Simulation summary

cubic Be4P6N12Se [I-43m]
functional: r²SCAN
shear modulus μ: 113 GPa
elastic modulus: 277 GPa

hexagonal Lu2O2S [P6_3/mmc]
functional: r²SCAN
shear modulus μ: 72 GPa
elastic modulus: 184 GPa

trigonal Nd2O2Se [P-3m1]
functional: r²SCAN
shear modulus μ: 58 GPa
elastic modulus: 147 GPa

rhombohedral NaTaN2 [R-3m]
functional: r²SCAN
shear modulus μ: 107 GPa
elastic modulus: 258 GPa

cubic IrGa2 [Fm-3m]
functional: r²SCAN
shear modulus μ: 28 GPa
elastic modulus: 80 GPa

rhombohedral CoRhO3 [R-3]
functional: r²SCAN
shear modulus μ: 137 GPa
elastic modulus: 351 GPa

spinel ZnCo2O4
functional: r²SCAN
shear modulus μ: 92 GPa
elastic modulus: 243 GPa

monoclinic AlTaO4 [P2/c]
functional: r²SCAN
shear modulus μ: 112 GPa
elastic modulus: 289 GPa